## V2O5 (Cmmm), on the lattice of Ta2O5
DFT-PBEsol results
remark: doubtful
mean NN distance: 1.902 Å

## MnGa (P4/mmm), on the lattice of TiGa
DFT-PBEsol results
mean NN distance: 2.779 Å
⟨dNN⟩ (Mn site, 12-fold coordination): 2.781 Å

## WReSe4, freestanding sheet, under an in-plane biaxial strain of +2.4%
DFT (r2SCAN) results
mean NN distance: 2.529 Å
thickness between the outermost atoms: 3.640 Å
minimum first-shell coordination distance d_min of Re: 2.507 Å
longest Re bond length in the first coordination shell: 2.848 Å

## La2TaNbN4 (P-6m2, No. 187), lattice fixed to that of Sc2TaNbN4
DFT-PBE results
mean NN distance: 2.166 Å
⟨dNN⟩ (La site, 6-fold coordination): 2.338 Å

## Zn7Cu3 (C2, No. 5), lattice fixed to that of Au7Cu3
DFT-PBE results
mean NN distance: 2.733 Å
⟨dNN⟩ (Zn site, 12-fold coordination): 2.881 Å

## Hf4Ti2C3N3 (Pm, No. 6), +6.75% shear, axes [001] and [010]
DFT-PBE results
mean NN distance: 2.171 Å
minimum first-shell coordination distance d_min of C: 2.109 Å
longest C bond length in the first coordination shell: 2.344 Å

## Bi5SbTe9, sheet, +0.5% biaxial strain in its plane
DFT-PBEsol results
mean NN distance: 3.059 Å
thickness between the outermost atoms: 7.488 Å
minimum first-shell coordination distance d_min of Sb: 2.958 Å
longest Sb bond length in the first coordination shell: 3.188 Å

## Ta3WN4 (Imm2, No. 44), +2% (010) biaxial strain, out-of-plane dimension fixed
DFT (r2SCAN) results
mean NN distance: 2.238 Å
minimum first-shell coordination distance d_min of Ta: 2.232 Å
longest Ta bond length in the first coordination shell: 2.257 Å

## RuFe3C4 (R3), -2.25% biaxial strain in the (11-20) plane, other dimensions held
DFT (LDA) results
mean NN distance: 1.870 Å
minimum first-shell coordination distance d_min of Ru: 1.944 Å
longest Ru bond length in the first coordination shell: 2.019 Å

## Zr3SiO8 (P2/m, No. 10), lattice fixed to that of Sn3SiO8
DFT-PBEsol results
mean NN distance: 1.937 Å
⟨dNN⟩ (Zr site, 6-fold coordination): 2.061 Å

## HfTaNb2C4 (C2/m, No. 12), -3% (001) biaxial strain, out-of-plane dimension fixed
DFT-PBEsol results
mean NN distance: 2.171 Å
minimum first-shell coordination distance d_min of Nb: 2.162 Å
longest Nb bond length in the first coordination shell: 2.241 Å

## Hf5ZrN6 (P-6m2, No. 187), -3% (0001) biaxial strain, out-of-plane dimension fixed
DFT (r2SCAN) results
mean NN distance: 2.217 Å
minimum first-shell coordination distance d_min of N: 2.208 Å
longest N bond length in the first coordination shell: 2.248 Å

## germanium selenide, freestanding sheet, under an in-plane biaxial strain of +1%
DFT-PBE results
mean NN distance: 2.573 Å
thickness between the outermost atoms: 1.436 Å
minimum first-shell coordination distance d_min of Ge: 2.573 Å
longest Ge bond length in the first coordination shell: 2.573 Å

## IrPtSi2 (Pmn21, No. 31), lattice fixed to that of IrNiSi2
DFT-PBE results
mean NN distance: 2.371 Å
⟨dNN⟩ (Pt site, 10-fold coordination): 2.587 Å

## GdGa2AlO6 (Cm, No. 8), lattice fixed to that of InGa2AlO6
DFT-PBE results
mean NN distance: 1.893 Å
⟨dNN⟩ (Gd site, 6-fold coordination): 2.249 Å

## Ce3In (Pm-3m, No. 221), +1.5% (110) biaxial strain, out-of-plane dimension fixed
DFT-PBEsol results
mean NN distance: 3.320 Å
minimum first-shell coordination distance d_min of In: 3.320 Å
longest In bond length in the first coordination shell: 3.370 Å

## iron(II) iodide (P4/mmm, No. 123), lattice fixed to that of CuI2
PBE+D3(BJ) results
mean NN distance: 2.593 Å
⟨dNN⟩ (Fe site, 4-fold coordination): 2.593 Å

## Hg3SeTe2 (P3m1, No. 156), lattice fixed to that of Cd3SeTe2
DFT (LDA) results
mean NN distance: 2.684 Å
⟨dNN⟩ (Hg site, 4-fold coordination): 2.712 Å

## CSi9 (I-4, No. 82), +1.5% shear, axes [100] and [001]
DFT (r2SCAN) results
mean NN distance: 2.133 Å
minimum first-shell coordination distance d_min of Si: 1.937 Å
longest Si bond length in the first coordination shell: 2.370 Å

## Ge8Si7C (Cm, No. 8), uniaxial ε_[001] = -2.4%, ε⊥ = 0
DFT (LDA) results
mean NN distance: 2.249 Å
minimum first-shell coordination distance d_min of Ge: 2.020 Å
longest Ge bond length in the first coordination shell: 2.420 Å

## B6As5N (P31m, No. 157), lattice fixed to that of B6P5N
DFT-PBE results
mean NN distance: 1.782 Å
⟨dNN⟩ (As site, 4-fold coordination): 1.991 Å

## GaTe (P63/mmc), on the lattice of GaSe
PBE+D3(BJ) results
mean NN distance: 2.469 Å
⟨dNN⟩ (Te site, 3-fold coordination): 2.579 Å

## In2AlPSb2 (P3m1, No. 156), lattice fixed to that of In2AlAsSb2
DFT-PBEsol results
mean NN distance: 2.616 Å
⟨dNN⟩ (P site, 4-fold coordination): 2.597 Å

## α-molybdenum(VI) oxide, +3.6% shear, axes [010] and [100]
rev-vdW-DF2 results
mean NN distance: 1.767 Å
minimum first-shell coordination distance d_min of Mo: 1.684 Å
longest Mo bond length in the first coordination shell: 1.961 Å